Crystal, Space group, System, Functional, Remark, Computed band gap [eV]
(0 1 0) double perovskite Sc₂MnNiO₆ surface, -, 8.0 Å film, HISS, not the ground state, 3.11
(0 0 1) Au₃Sn₂Ge₂ surface, #12, 18.7 Å film, vdW-DF3-opt2, -, 0.00
Ca2SiS4, Fddd, "(010) surface, 11.9 Å film", PBEsol+D3(BJ)-ATM, -, 2.72
RhAu4, I4/m, "(110) surface, 13.5 Å film", HSEsol, -, 0.00
(1 0 0) tetraberyllium boride surface, #129, 8.3 Å film, BEEF-vdW, -, 0.00
(0 0 1) Cr₄SnS₈ surface, #216, 10.0 Å film, HSE06, -, 0.78
tungsten difluoride dioxide, #63, -, HSE06, -, 3.95
TiTaCu, P4/nmm, "(100) surface, 8.0 Å film", PBEsol, -, 0.00
SrPdAgAs2, P4/nmm, -, r2SCAN, -, 0.00
La3Zn2, I4/mmm, -, HSE06, -, 0.00
HfNi2Cu, I4/mmm, -, AM05, -, 0.00
Ti₃AgTe₆, #148, -, PBEsol, -, 0.00
(112̄0) In₄GaAs₃Sb₂ surface, #160, 8.7 Å film, HSE12+SOC, -, 1.45
Mg5CdS6, -, "(010) film, about 11 Å thick ({110} on the underlying cubic axes)", HSE12s, -, 2.42
Zr₃ZnP, #63, -, HSE06, -, 0.00
(112̄0) Hf₂CSe MAX phase surface, -, 5.1 Å film, HSEsol, -, 0.00